First-principles data

Formula, Space group, System, Functional, Remark, Result
NbV2, P63/mmc, "Hf incorporated on the vanadium sublattice (6-fold site), 1-in-24 replacement", r2SCAN meta-GGA, -, a-axis lattice constant 5.092 Å; c 8.165 Å; average of the 6 shortest interatomic distances from the doping site 2.624 Å; relative change in mean atomic volume 1.378 %
SnPt2O6, C2/m, -, rVV10, doubtful, electron effective mass m* 0.95 m_e